DFT results

[HSE06] orthorhombic germanium monoxide (space group Pca2_1, #29), two-dimensional crystal, 2 monolayers: calculated bandgap energy = 3.2 eV
[HSE06] Mo2Zn (space group P-3m1): calculated bandgap energy = 0.0 eV